formula & symmetry & system & functional & remark & result \\
\hline
Al3InN4 & No. 156 & - & DFT (PBE) & - & crystallographic density Dx 4.379 g/cm³; mean nearest-neighbour distance 1.929 angstrom; unit-cell parameter a 3.233 angstrom; c 10.55 angstrom; Al–neighbour distance averaged over the 4 closest atoms 1.939 angstrom; In–neighbour distance averaged over the 4 closest atoms 2.113 angstrom \\
Cd3Hg3Se5Te & No. 156 & neutral interstitial Se, 36-atom supercell, referenced to the pure elements & DFT (PBEsol) & - & formation enthalpy 1.1 eV \\
1T-PtSe2 & - & - & PBE+D3(BJ) & - & average DOS within approximately ±0.2 eV of the Fermi level 0.237 states/eV per atom \\
Ni5PtSi3 & No. 38 & - & MACE-MPA-0 (machine-learned potential) & doubtful: it relaxed to a cell whose proportions differ from the given one's by over 8% & enthalpy of formation -0.5 eV atom⁻¹ \\
TaNbN2 & P-6m2 & - & PET-OMAD-S (machine-learned potential) & - & elastic modulus C44 202.6 GPa \\
NbWMo & Fmm2 & (100) surface, 4.8 Å film & DFT (PBE) & - & specific surface energy 3.2 J/m2 \\
Pt3Au2Cu & No. 12 & (100) facet, t_film = 8.5 Å & DFT (PBE) & - & work function Φ 5.2 eV \\
HfZrTi2O8 & No. 6 & Sb replacing Ti (site 2 of 2), 1/4 substitution & SCAN & - & computed max. energy gap near EF 2.050 eV; computed E_LUMO − E_HOMO 0.839 eV \\
NiCu3 & No. 47 & (110) facet, t_film = 8.2 Å & DFT (PBE) & doubtful & average DOS within approximately ±0.2 eV of the Fermi level 0.617 states/eV per atom \\
RhCoAl2 & No. 123 & - & WC & - & average DOS within approximately ±0.2 eV of the Fermi level 0.356 states/eV per atom; Fermi-surface average of vF 3.618 10⁵ m/s; spin polarisation in the vicinity of the Fermi level 25.63 %; highest spin magnetic moment among all atomic sites 0.278 μ_B \\
InBPAs & P3m1 & (11-20) surface, 5.6 Å film & DFT (PBEsol) & doubtful & average DOS within approximately ±0.2 eV of the Fermi level 0.159 states/eV per atom \\
MgSnSTe & No. 160 & (11-20) facet, t_film = 18.3 Å & r2SCAN meta-GGA & - & computed bandgap energy 0.6 eV \\
Hf3S4Se2 & No. 164 & neutral vacant Hf site (next to 6 S), 36 atoms/cell & PBE+D3(BJ) & doubtful: the moment doesn't fit the electron count, so bands are partly filled on this k-mesh & total spin magnetic moment of the cell 1.875 μ_B; highest spin magnetic moment among all atomic sites 0.189 μ_B \\
Ta2O5 & No. 55 & - & DFT (PBEsol) & - & unit-cell parameter a 5.698 angstrom; b-axis lattice constant 11.97 angstrom; c 3.572 angstrom \\
Cs3V2CrF12 & Amm2 & - & DFT (PBEsol) & - & cell volume per atom 17 Å³/atom \\
GaAlO3 & No. 148 & (0001) facet, t_film = 13.4 Å & DFT (PBEsol) & - & electron affinity χ 3.0 eV \\